First-principles data

Q: What does r2SCAN+rVV10 give for the reaction [C5H7O2]* + Ru(PhEt)(Et-chd) → [C5H7O2]Ru(PhEt)* + Et-chd (Ru(PhEt)(Et-chd) = (1-ethyl-1,4-cyclohexadiene)(ethylbenzene)ruthenium) at a full inhibitor layer of acetylacetone (enol) (bound by Hacac + NH2* → C5H7O2* + NH3; 3.4 per nm²) on amorphous Si3N4 with 4.3 NH2 and 4.3 NH per nm² (1.16 nm² cell) (remark: not checked against measurements; from a constrained structure, not a true saddle; its edge-sharing tetrahedra may be unusually reactive; one patch of a glass that a learned potential made; the products lie above the transition state; the slab has a lower form)?
A: The ΔE‡ relative to the separated reactants is 1.32 eV.

Q: What does rev-vdW-DF2//r2SCAN+rVV10 give for the reaction Si(nPr)(OMe)3 → C6H15O3Si* + H* (by C-H scission; Si(nPr)(OMe)3 = trimethoxy(propyl)silane) on bare C54-TiSi2(001) (1.57 nm² cell) (remark: r2SCAN+rVV10 missed its lab check on barriers; the slab has a lower form)?
A: The ΔE‡ relative to the separated reactants is -0.98 eV.

Task: estimate the r2SCAN+rVV10 result for the reaction O-[C5H13O2Si]* + MoO2Cl2 → O-MoO2Cl* + [C5H13O2Si]Cl at a full inhibitor layer of trimethoxy(propyl)silane (bound by Si(nPr)(OMe)3 + H* → SiC5H13O2* + CH4O; 1.8 per nm²) on TiN(111) with θ(O) = 1 at the next N sites and θ(H) = 1/3 on top of the O (A = 1.62 nm² per cell) (remark: not checked against measurements; a surface atom is drawn up, over an unknown barrier; from a constrained structure, not a true saddle; other bonds change too).
Answer: ΔE‡ relative to the separated reactants 0.04 eV

Task: estimate the r2SCAN+rVV10 result for the reaction MoOF4 → MoOF3* + F* at a full inhibitor layer of bis(dimethylamino)dimethylsilane (bound by SiMe2(NMe2)2 → SiC6H17N2* + ½ H2; 2.0 per nm²) on clean (110) facet of Mo (A = 1.54 nm² per cell) (remark: not checked against measurements; the inhibitors move aside, over an unknown barrier).
Answer: ΔE‡ relative to the separated reactants -3.69 eV, ΔE‡ (from the adsorbed state) 0.32 eV and reaction energy before product desorption, relative to the separated reactants -4.15 eV